Hg4ZnSe2Te3 (space group R3m) (+3% shear strain between [0001] and [1-100]) was studied in BEEF-vdW, where its strain-induced change in total energy equals 1.065 meV/atom and its shear stress component equals 0.321 GPa.

WMo$_2$Se$_6$ (space group P$\bar{6}$m2) ((0001) biaxial strain, ε$_∥$ = +3%, ε$_⊥$ = 0) was studied in HSE06+D3, where its m$_e$* equals 0.56 m_e.